Compound, Space group, System, Method, Remark, Result
short-circuited Ru(0001)/Hf0.5Zr0.5O2(111)/Ru(0001) capacitor with a polar Pca2_1 film, -, "6 cation layers, ordered alloy, hcp Ru strained to match the film, abrupt interfaces, single domain, P referenced to cubic fluorite, 1/2 extra F per outermost cation at the top interface, P pointing away from that interface", r²SCAN+rVV10, not checked against measurements, top-interface CBO shift from the stoichiometric-interface value -0.06 eV
4-atom Zn cluster on the bare α-Al2O3(0001) surface, -, lowest-energy 3D or upright configuration, r²SCAN+rVV10, -, "smallest Zn-Zn separation within the cluster 2.41 angstrom; minimum distance to surface O atoms 2.05 angstrom; Bader charge transfer from the cluster to the support (positive when the cluster loses electrons) 0.17 e; net spin magnetization of the cluster by Hirshfeld partitioning 0.0 μ_B; E_adh, frozen free-cluster reference (positive = bound) 2.74 eV"
dissociation of adsorbed SiH2I2 into SiH2I* and I* on Si-terminated C54 TiSi2(111), -, -, r²SCAN+rVV10//rev-vdW-DF2, not checked against measurements; a pose with a barely broken bond is lower, "surface reaction energy ΔE, each adsorbate in its own cell -0.92 eV"
amorphous Al2O3 MIM capacitor with Mo(110) electrodes, -, "Mo atom (bonded to 1 O at 2.27 Å, 8 Mo at 2.61 to 3.21 Å and 1 Al at 2.78 Å; in the electrode's outer plane) in a stack", r²SCAN ΔSCF, "atoms' shifts narrowly missed their lab check; one small model of the interface; the stack has a lower, rebuilt form", "Mo 3d5/2 BE (vs. EF, calibrated to one measured line) 227.88 eV; shift in Mo 3d binding energy from its average over the electrode's interior molybdenum atoms -0.20 eV"
surface reaction CH3C(C)OH_ads → CH2C(C)OH_ads + H_ads on single-crystal Ir(211), -, -, RPBE//rev-vdW-DF2, not checked against measurements, "surface reaction energy ΔE, each adsorbate in its own cell -0.03 eV"
polar orthorhombic (Pca21) Hf0.5Zr0.5O2 with Ga on 6.25% of the cation sites and compensating vacancies on 1.56% of the O sites, -, "clamped to the polar phase's (111) plane at 0% biaxial strain, in its own lowest orientation, one quasi-random Hf15Zr15Ga2O63 cell", PBEsol, not checked against measurements, energy referenced to the polar Pca21 film 0.0 meV per formula unit
a Si dangling bond (backed by three C) near the interface of SiO2 on 4H-SiC(1-100), -, "0.2 Å into the 4H-SiC from interface 1, total charge 0, reaction: Si• + H2 → Si-H + H", RPBE, "one path at one site in one model; the end was held apart, and is no minimum; a doubtful saddle; no saddle lies above both ends; the same calculation in HSE06 missed its lab check", "back-reaction barrier, Eb,rev 0.00 eV"
glassy InGaZnO4, -, "O atom (bonded to 3 In; 2.99 Å from the defect) at an O vacancy holding one H (charge -1; as H on metal; the missing O was bonded to 1 In, 1 Ga and 2 Zn; nearest metals Ga at 1.7 Å, Zn at 2.0 Å, Zn at 2.4 Å, In at 3.1 Å and Ga at 3.2 Å)", r²SCAN, "such values missed their lab check; a learned potential made the glass; it may ionize in a larger cell; metals trap two of the electrons, and in HSE06 such forms are almost never as stable as charge +1", electric quadrupole coupling constant C_Q of the O-17 nucleus 5.34 MHz; electric field gradient asymmetry parameter 0.83
the gas-phase ion-pair formation e⁻ + ZnH(NHtBu) → ZnH⁻ + NHtBu⁺ (rearranged) + e⁻, -, -, ωB97M-V//ωB97X-D3(BJ), not checked against measurements, thermochemical threshold at 0 K 7.45 eV
"one Sn atom on free-standing nanoporous graphene with a pore made by removing one carbon hexagon, its 6 rim atoms replaced by N", -, at its adsorption site, r²SCAN+rVV10, this method missed its lab check, distance from the sheet's mid-plane 0.00 angstrom
a-SiO2 with an OH site density of 4.1 sites/nm², -, "(benzene)(1,3-cyclohexadiene)ruthenium adsorbed on a full inhibitor layer of bis(dimethylamino)dimethylsilane (bound by SiMe2(NMe2)2 + H* → SiC4H12N* + C2H7N; 2.1 per nm²), less one molecule per cell,, supercell area of 1.45 nm²", optB88-vdW//r²SCAN+rVV10, not checked against measurements; one patch of a glass that a learned potential made; the reference layer relaxed to a lower form; the slab has a lower form, "molecular E_ads, negative for exothermic adsorption -1.09 eV"
PdSi, Pnma, "slip by [010] on (101), between atomic planes 1.55 Å apart, axes b < a < c", r²SCAN, not checked against measurements, "γus (normal relaxation only) 1041 mJ/m²; normalised shear displacement at the peak of the γ-line, out-of-plane relaxation only 0.5; ideal shear strength (atoms relaxed only normal to the slip plane) 9.55 GPa"
single Ru atom on freestanding 1H-MoSe2 monolayer with two adjacent Se column vacancies (four Se atoms missing), -, "adatom at its adsorption site, supercell with 77 sheet atoms", HSE06+rVV10 on r²SCAN+rVV10 geometries, -, "HOMO level, with the atom-side vacuum level as zero -5.41 eV; ε_LUMO relative to E_vac on the atom's side -4.55 eV"
bare TiN(100) surface, -, "reaction ethanedithiol → C2H5S2* + H* (by S-H scission, on the surface's metal atoms; ethanedithiol = 1,2-ethanedithiol), in-plane cell area 1.16 nm², pressure of the gas 10 Pa", transition-state theory on optB88-vdW//r²SCAN+rVV10, r2SCAN+rVV10 missed its lab check on sticking probabilities; a structure isn't fully relaxed; assumes that the H is carried off; its electronic state is in doubt; with estimated vibrations, "log10(net TOF / s⁻¹) at 150 °C, without competing reactions 4.4; log10(net TOF / s⁻¹) at 250 °C, without competing reactions 4.3; log10(net TOF / s⁻¹) at 350 °C, without competing reactions 4.0; log10(net TOF / s⁻¹) at 450 °C, without competing reactions 3.5"
diamond cubic Si, -, "interstitial As (As_i), charge -1, atom: As with 6 Si at 2.26 to 2.91 Å, part of the defect", HSE06 ΔSCF on r²SCAN geometries, such values missed their lab check; one k-point can split like atoms by about 0.3 eV, As 3d core-level binding energy shift relative to substitutional As on the Si site in charge state +1 -2.78 eV
gaseous TaO(OH)2, -, name: dihydroxooxotantalum, ωB97M-V//ωB97X-D3(BJ), -, "energy change of the cation on relaxation from the neutral geometry -0.48 eV; E(anion, optimized) − E(anion, neutral geometry) -0.11 eV"
reaction Mo((CH3)3CN)2Cl2* + Al* → Mo((CH3)3CN)2Cl* + AlCl* on Mo(110), -, -, harmonic transition-state theory on r²SCAN+rVV10//rev-vdW-DF2, "the same calculation in rev-vdW-DF2 missed its lab check on barriers; the barrier may be far too high, as the path may not begin at the reactant's lowest pose; an earlier saddle may be higher", base-10 logarithm of the per-site forward rate constant in s⁻¹ at 200 °C and unit coverages 6.9; base-10 logarithm of the per-site forward rate constant in s⁻¹ at 300 °C and unit coverages 7.9; base-10 logarithm of the per-site forward rate constant in s⁻¹ at 400 °C and unit coverages 8.6; log10 of the backward rate constant in site⁻¹ s⁻¹ at 300 °C and unit coverages 8.3
gas-phase reaction Co(CO)2(NO)(SMe2) → Co(CO)(NO)(SMe2) + CO, -, -, a collision-limit estimate on ωB97M(2)//PBE0-D3(BJ), not checked against measurements; the functionals disagree widely, "upper-bound log10 k(p→∞) at 200 °C, with k in s⁻¹ -5.0; upper-bound log10 k(p→∞) at 300 °C, with k in s⁻¹ -1.0; upper-bound log10 k(p→∞) at 400 °C, with k in s⁻¹ 1.8"
amorphous gallium zinc oxide with an atomic Ga:Zn ratio of 1:2, -, "O atom (bonded to 1 Ga and 2 Zn; 3.27 Å from the defect) at an O vacancy holding one H (charge +1; as H on metal; the missing O was bonded to 2 Ga and 2 Zn; nearest metals Ga at 1.7 Å, Zn at 2.5 Å, Zn at 2.7 Å, Zn at 3.4 Å and Ga at 3.6 Å)", r²SCAN, such values missed their lab check; a learned potential made the glass; includes a lasting rearrangement of the glass, electric quadrupole coupling constant C_Q of the O-17 nucleus 4.98 MHz; electric field gradient asymmetry parameter 0.79
"amorphous Si2N2O with 1.7 NH2, 3.4 OH and 3.4 NH per nm²", -, "etch step (*NH)2(*O)Si(OH) + HF(g) → (*NH)(*O)SiF(OH) + *NH2 (HF breaking the Si-N back bond, with a neighbouring group of the surface as the proton's relay), at the Si that starts bonded to O at 1.62, O at 1.66, N at 1.70 and N at 1.73 Å, whose 1.70 Å bond breaks, 1.18 nm² cell", RPBE//r²SCAN+rVV10, "r2SCAN+rVV10 missed its lab check on barriers; a higher saddle may lie on the way; its edge-sharing tetrahedra may be unusually reactive; one patch of a glass that a learned potential made; one site of one small amorphous model; the surface is metastable, as it has a lower form", intrinsic activation barrier (referenced to the adsorbed reactants) 1.47 eV; transition state energy ETS referenced to the free reactants 1.05 eV; reverse energy barrier ΔE‡ relative to an intermediate 0.64 eV; overall Ea (max. rise from any state to a later state) 1.47 eV
a-InGaZnO (In:Ga:Zn = 1:3:2), -, "O atom (bonded to 3 Ga; 2.71 Å from the defect) at interstitial H (charge +1; as a hydroxyl; nearest metals Ga at 2.4 Å, Zn at 2.5 Å, Ga at 2.9 Å, In at 3.0 Å and In at 3.0 Å)", HSE06 on r²SCAN geometries, such values missed their lab check; a learned potential made the glass, electric quadrupole coupling constant C_Q of the O-17 nucleus 6.27 MHz
gaseous SnH2Cl⁻, -, "singlet, anion of: chlorodihydridotin", ωB97X-D3(BJ), -, Hirshfeld partial charge on tin -0.18 e; Hirshfeld charge per H atom -0.19 e; Hirshfeld partial charge on chlorine -0.45 e
reactant complex of the gas-phase abstraction Ru(EtCp)(dmpd) + OH → Ru(cyclo[C(CH2CH2)CHCHCHCH])(dmpd) + H2O, -, "doublet; dmpd: 2,4-dimethylpentadienyl", PW6B95-D3(BJ)//ωB97X-D3(BJ), not checked against measurements, enthalpy change from the free reactants at 298 K -131.3 kJ/mol
Cl-atom loss on electron ionization of gaseous Sb(CF3)Cl2 (products: Sb(CF3)Cl⁺ + Cl + 2 e⁻), -, -, CCSD(T)//ωB97X-D3(BJ), not checked against measurements, thermochemical threshold at 0 K 12.05 eV